Simulation summary

InGaAlP3 (Cm, monoclinic) by SevenNet-0+D3(BJ) (machine-learned potential) → bulk modulus 81 GPa
In5GaSe6 (Cm, monoclinic) by PET-OMAD-S+D3(BJ) (machine-learned potential) → bulk modulus 35 GPa